Simulation summary

formula  theory  valence offset (film less substrate) [eV]  conduction offset (film less substrate) [eV]
P63/mmc BaNiO3(11-20) on R-3m B(01-12)  r²SCAN+rVV10 with HSE06 band edges  -2.54  -1.40